{"formula": "δ′-dititanium nitride", "case": "(101)-oriented surface, 7.4 Å slab", "xc": "HISS", "mean density of states in a window of roughly ±0.2 eV centred on EF [states/eV per atom]": 0.487}
{"formula": "YbAgBi", "sg": "P6_3mc", "case": "(11-20)-oriented surface, 9.6 Å slab", "xc": "GGA-PBEsol", "remark": "doubtful: the average over energy may be far from the value at the Fermi level itself, and can even change the other way", "mean density of states in a window of roughly ±0.2 eV centred on EF [states/eV per atom]": 1.865}
{"formula": "Ag4Cu", "sg": "Cmcm", "xc": "SOGGA", "mean density of states in a window of roughly ±0.2 eV centred on EF [states/eV per atom]": 0.268}
{"formula": "L10 VIr", "sg": "P4/mmm", "case": "(101) surface, 4.4 Å film", "xc": "MS-PBEl", "remark": "doubtful", "mean density of states in a window of roughly ±0.2 eV centred on EF [states/eV per atom]": 1.161}
{"formula": "CaPtPdGa2", "sg": "P4/nmm", "case": "(100)-oriented surface, 6.1 Å slab", "xc": "v2-sregTM", "remark": "doubtful", "mean density of states in a window of roughly ±0.2 eV centred on EF [states/eV per atom]": 0.406}
{"formula": "Ca2Au2Al", "sg": "C2/c", "case": "(100)-oriented surface, 9.8 Å slab", "xc": "r²SCAN", "mean density of states in a window of roughly ±0.2 eV centred on EF [states/eV per atom]": 0.473}
{"formula": "V6Au", "sg": "R-3", "case": "(10-10)-oriented surface, 16.1 Å slab", "xc": "rMS-RPBEl", "mean density of states in a window of roughly ±0.2 eV centred on EF [states/eV per atom]": 1.057}
{"formula": "HfTiVSe6", "sg": "Cm", "case": "sheet, number of layers: 1", "xc": "rVV10", "mean density of states in a window of roughly ±0.2 eV centred on EF [states/eV per atom]": 0.492, "spin polarization around the Fermi energy [%]": 78.77, "max. atomic spin moment ms [Bohr magnetons]": 1.188}